{"formula": "Zr6MnFe2Rh3", "sg": "Cmmm", "xc": "MACE-MPA-0 (machine-learned potential)", "volume [Å³ per atom]": 17}
{"formula": "CdZn2Se3", "sg": "Imm2", "xc": "DFT-LDA", "volume [Å³ per atom]": 24}